Simulation summary

| formula | symmetry | experimental value | method | remark | result |
|---|---|---|---|---|---|
| PtPd2MgO6 | #65 | - | r2SCAN | may be too low, without LO-TO splitting | maximum phonon frequency 767 cm⁻¹ |
| Mg3SeS2 | Cc | - | r2SCAN | - | maximum phonon frequency 411 cm⁻¹; maximum longitudinal phonon frequency at the Gamma point 411 cm⁻¹; first moment of the normalized phonon density of states 230 cm⁻¹; Debye temperature θD from the average phonon frequency 440 K; largest frequency gap in the phonon band structure 24 cm⁻¹; vibrational zero-point energy 42.7 meV per atom |
| tokyoite (Ba2MnV2O9H) | - | - | r²SCAN+U | has imaginary modes | maximum phonon frequency 3079 cm⁻¹; maximum longitudinal phonon frequency at the Gamma point 3079 cm⁻¹ |
| MoYN3 | #15 | - | r2SCAN | - | maximum phonon frequency 1013 cm⁻¹; maximum longitudinal phonon frequency at the Gamma point 1012 cm⁻¹; first moment of the normalized phonon density of states 393 cm⁻¹; Debye temperature θD from the average phonon frequency 754 K; largest frequency gap in the phonon band structure 163 cm⁻¹; vibrational zero-point energy 73.1 meV per atom |
| ordered Ga0.25Al0.75Sb | #215 | - | r²SCAN+rVV10 | - | maximum phonon frequency 341 cm⁻¹; maximum longitudinal phonon frequency at the Gamma point 341 cm⁻¹; first moment of the normalized phonon density of states 187 cm⁻¹; Debye temperature θD from the average phonon frequency 358 K; largest frequency gap in the phonon band structure 79 cm⁻¹; vibrational zero-point energy 34.7 meV per atom |
| Zr2CoS4 | #8 | - | r2SCAN | may be too low, without LO-TO splitting | maximum phonon frequency 423 cm⁻¹ |
| Y5Mo2O12 | Pmn21 | - | r²SCAN+U | - | maximum phonon frequency 801 cm⁻¹; maximum longitudinal phonon frequency at the Gamma point 793 cm⁻¹; first moment of the normalized phonon density of states 344 cm⁻¹; Debye temperature θD from the average phonon frequency 660 K; largest frequency gap in the phonon band structure 24 cm⁻¹; vibrational zero-point energy 64.0 meV per atom |
| Rb2Ba6Sb5HO | I4/mcm | - | r²SCAN+rVV10 | - | maximum phonon frequency 988 cm⁻¹; maximum longitudinal phonon frequency at the Gamma point 988 cm⁻¹; first moment of the normalized phonon density of states 129 cm⁻¹; Debye temperature θD from the average phonon frequency 247 K; largest frequency gap in the phonon band structure 492 cm⁻¹; vibrational zero-point energy 24.0 meV per atom |
| CaCu3Ga2Ta2O12 | Pn-3 | - | r2SCAN | - | maximum phonon frequency 794 cm⁻¹; first moment of the normalized phonon density of states 354 cm⁻¹; Debye temperature θD from the average phonon frequency 680 K; largest frequency gap in the phonon band structure 64 cm⁻¹; vibrational zero-point energy 65.9 meV per atom; specific isochoric heat capacity cv at T = 298 K 0.416 J/g·K |
| NaPr2S2O8F3 | #15 | - | r2SCAN | - | maximum phonon frequency 1240 cm⁻¹; maximum longitudinal phonon frequency at the Gamma point 1240 cm⁻¹; first moment of the normalized phonon density of states 423 cm⁻¹; Debye temperature θD from the average phonon frequency 811 K; largest frequency gap in the phonon band structure 345 cm⁻¹; vibrational zero-point energy 78.6 meV per atom |
| In6Ca2BaO12 | #174 | - | r2SCAN | - | maximum phonon frequency 620 cm⁻¹; maximum longitudinal phonon frequency at the Gamma point 618 cm⁻¹; first moment of the normalized phonon density of states 303 cm⁻¹; Debye temperature θD from the average phonon frequency 581 K; largest frequency gap in the phonon band structure 0 cm⁻¹; vibrational zero-point energy 56.3 meV per atom |
| Sr3As4 | #43 | - | r²SCAN+rVV10 | - | maximum phonon frequency 239 cm⁻¹; maximum longitudinal phonon frequency at the Gamma point 239 cm⁻¹; first moment of the normalized phonon density of states 126 cm⁻¹; Debye temperature θD from the average phonon frequency 243 K; largest frequency gap in the phonon band structure 37 cm⁻¹; vibrational zero-point energy 23.5 meV per atom |
| FeHfSi | #62 | - | r2SCAN | may be too low, without LO-TO splitting | maximum phonon frequency 410 cm⁻¹ |
| SrCa4P3O12F | #173 | - | r2SCAN | - | maximum phonon frequency 1123 cm⁻¹; first moment of the normalized phonon density of states 434 cm⁻¹; Debye temperature θD from the average phonon frequency 832 K; largest frequency gap in the phonon band structure 341 cm⁻¹; vibrational zero-point energy 80.7 meV per atom; specific isochoric heat capacity cv at T = 298 K 0.667 J/g·K |
| AgMgF3 | Pnma | - | r2SCAN | - | maximum phonon frequency 565 cm⁻¹; maximum longitudinal phonon frequency at the Gamma point 565 cm⁻¹; first moment of the normalized phonon density of states 248 cm⁻¹; Debye temperature θD from the average phonon frequency 476 K; largest frequency gap in the phonon band structure 0 cm⁻¹; vibrational zero-point energy 46.1 meV per atom |
| L12 AlCu3 | - | - | r2SCAN | - | maximum phonon frequency 314 cm⁻¹; first moment of the normalized phonon density of states 189 cm⁻¹; Debye temperature θD from the average phonon frequency 362 K; largest frequency gap in the phonon band structure 40 cm⁻¹; vibrational zero-point energy 35.1 meV per atom; specific isochoric heat capacity cv at T = 298 K 0.425 J/g·K |
| Mg2OS | #59 | - | r2SCAN | - | maximum phonon frequency 661 cm⁻¹; maximum longitudinal phonon frequency at the Gamma point 661 cm⁻¹; first moment of the normalized phonon density of states 312 cm⁻¹; Debye temperature θD from the average phonon frequency 599 K; largest frequency gap in the phonon band structure 0 cm⁻¹; vibrational zero-point energy 58.1 meV per atom |
| IrSnBiO6 | #163 | - | r2SCAN | has imaginary modes; may be too low, without LO-TO splitting | maximum phonon frequency 648 cm⁻¹ |
| rock-salt RbCl | - | zone-centre LO phonon 171 cm⁻¹ (at 77 or 295 K), Debye temperature 165 K | r²SCAN+rVV10 | - | maximum phonon frequency 179 cm⁻¹; maximum longitudinal phonon frequency at the Gamma point 179 cm⁻¹; first moment of the normalized phonon density of states 97 cm⁻¹; Debye temperature θD from the average phonon frequency 187 K; largest frequency gap in the phonon band structure 12 cm⁻¹; vibrational zero-point energy 18.1 meV per atom |
| ordered Mg0.8Zn0.2Se | #160 | - | r²SCAN+rVV10 | - | maximum phonon frequency 348 cm⁻¹; maximum longitudinal phonon frequency at the Gamma point 348 cm⁻¹; first moment of the normalized phonon density of states 186 cm⁻¹; Debye temperature θD from the average phonon frequency 356 K; largest frequency gap in the phonon band structure 48 cm⁻¹; vibrational zero-point energy 34.6 meV per atom |
| Ti4Ni15O24 | #164 | - | r²SCAN+U | - | maximum phonon frequency 793 cm⁻¹; first moment of the normalized phonon density of states 366 cm⁻¹; Debye temperature θD from the average phonon frequency 702 K; largest frequency gap in the phonon band structure 12 cm⁻¹; vibrational zero-point energy 68.1 meV per atom; specific isochoric heat capacity cv at T = 298 K 0.562 J/g·K |
| Th(NO3)2(OH)2·2H2O | #15 | - | r²SCAN+rVV10 | - | maximum phonon frequency 3684 cm⁻¹; maximum longitudinal phonon frequency at the Gamma point 3684 cm⁻¹; first moment of the normalized phonon density of states 868 cm⁻¹; Debye temperature θD from the average phonon frequency 1665 K; largest frequency gap in the phonon band structure 1821 cm⁻¹; vibrational zero-point energy 161.4 meV per atom |
| Rb2LiVO4 | Cmc21 | - | r2SCAN | - | maximum phonon frequency 908 cm⁻¹; maximum longitudinal phonon frequency at the Gamma point 907 cm⁻¹; first moment of the normalized phonon density of states 327 cm⁻¹; Debye temperature θD from the average phonon frequency 628 K; largest frequency gap in the phonon band structure 246 cm⁻¹; vibrational zero-point energy 60.9 meV per atom |
| K2TiI6O18 | #148 | - | r2SCAN | - | maximum phonon frequency 841 cm⁻¹; first moment of the normalized phonon density of states 332 cm⁻¹; Debye temperature θD from the average phonon frequency 638 K; largest frequency gap in the phonon band structure 113 cm⁻¹; vibrational zero-point energy 61.8 meV per atom; specific isochoric heat capacity cv at T = 298 K 0.448 J/g·K |